First-principles data

Compound	Symmetry	Theory	Monolayer electron affinity χ [eV]	net magnetisation M of the isolated layer [μB per formula unit]	Vertical distance between the top and bottom atoms of a layer [Å]	Interlayer d-spacing of the bulk [Å]	d$_{min}$ (interlayer, atom to atom) [Å]
PdH$_{2}$S$_{4}$O$_{14}$	P2$_{1}$/c	r²SCAN+rVV10	5.56	2	6.65	8.19	1.57